DFT results

Sr2GaSbO6 (space group P4/mbm, No. 127), Pb on the Ga site (Pb_Ga), 1 in every 4 substituted / DFT (PBEsol) / lattice constant a 5.591 Å / lattice constant c 8.245 Å / mean distance from the doped site to its 6 nearest neighbours 2.143 Å / change in volume per atom 4.952 %
TiNbSi4 (space group Amm2, No. 38) / DFT (PBE) / density of states within about 0.2 eV of the Fermi level 0.436 states/eV per atom
TaMo3S8 (space group P-6m2, No. 187), Cl on the S site (Cl_S) (site 1 of 4), 1 in every 24 substituted / PET-MAD-S 1.6 (machine-learned potential) (remark: doubtful: it includes the strain energy of another functional's geometry) / substitution energy -0.6 eV
BiInSe2Te (space group R3m, No. 160), 2D sheet, number of layers: 3 / PBE+D3(BJ) / cleavage energy 0.4 J/m2
ThCr2Si2-type SrCo2P2, (101) surface, 10.6 Å thick layer / DFT (PBE) / work function 4.4 eV
NbMo2 (space group P-3m1, No. 164), (10-10) surface, 15.5 Å thick layer / DFT (PBEsol) / density of states within about 0.2 eV of the Fermi level 0.707 states/eV per atom
dititanium carbide (space group Fd-3m, No. 227), (001) surface, 8.6 Å thick layer / DFT (PBEsol) (remark: doubtful: it includes the strain energy of another functional's geometry) / surface energy 2.1 J/m2
Cu2Mn2AsSb (space group P4mm, No. 99), neutral As on the Sb site (As_Sb), supercell size: 24 atoms / DFT-LDA / density of states within about 0.4 eV of the Fermi level 0.402 states/eV per atom / spin polarisation near the Fermi level -0.10 % / net spin moment of the cell 0.552 μB / largest spin moment on one atom 3.751 μB
Au3CuSn4 (space group C2/m, No. 12) / DFT (PBEsol) / density of states within about 0.2 eV of the Fermi level 0.324 states/eV per atom
wurtzite InP (space group P63mc), Pb substituting for In, 1 in 18 / DFT (PBE) / calculated gap between filled and empty levels 0.000 eV
Cd6TeS3Se2 (space group Cm, No. 8), neutral vacant Se site (Vac_Se) (site 2 of 2), relative to the pure elements, supercell of 36 atoms / DFT (PBE) / defect formation energy 2.8 eV
FeCoSi4 (space group C2/m, No. 12), (100) surface, 12.3 Å thick layer / DFT (PBE) (remark: doubtful) / density of states within about 0.2 eV of the Fermi level 0.613 states/eV per atom
CsKTl2O2 (space group P-1, No. 2) / r2SCAN0 / calculated band gap 3.0 eV
Sr2TiRuO6 (space group P4/mmm), Ba substituting for Sr, 1 in 8 / DFT (PBE) / density of states within about 0.4 eV of the Fermi level 0.388 states/eV per atom
MgInAlO4 (space group R3m, No. 160), (11-20) surface, 8.3 Å thick layer / DFT (r2SCAN) / electron affinity 3.5 eV
InGa3AlAs5 (space group Imm2, No. 44), (010) surface, 4.1 Å thick layer / DFT (PBEsol) / surface energy 0.6 J/m2
paraguanajuatite (bismuth triselenide), 2D sheet, number of layers: 2 / PET-OMat-S+D3(BJ) (machine-learned potential) / cleavage energy 0.4 J/m2
PbBi2Te4 (space group R3m, No. 160) / rev-vdW-DF2 / lattice constant a 4.467 Å / lattice constant c 42.35 Å
PtPdSe4 (space group P2_1/c, No. 14), (010) surface, 11.6 Å thick layer / revPBE (remark: doubtful: it includes the strain energy of another functional's geometry) / surface energy 0.6 J/m2
Sr2SbVO6 (space group Pm, No. 6) / revPBE (remark: doubtful) / density of states within about 0.4 eV of the Fermi level 0.150 states/eV per atom
titanium aluminide (space group P-6m2, No. 187), W on the Ti site (W_Ti), 1 in every 18 substituted / DFT (PBEsol) / density of states within about 0.4 eV of the Fermi level 1.040 states/eV per atom
scheelite strontium tungstate (space group I4_1/a, No. 88), (001) surface, 8.9 Å thick layer / HSE06@PBE / calculated band gap 6.3 eV
In2GaAlSe4S2 (space group P1, No. 1) / PET-OMat-S (machine-learned potential) / transverse speed of sound in a polycrystal 1.908 km/s / elastic Debye temperature 225.2 K
tin antimonide (space group Pmna, No. 53), (100) surface, 9.0 Å thick layer / DFT (PBEsol) / work function 4.1 eV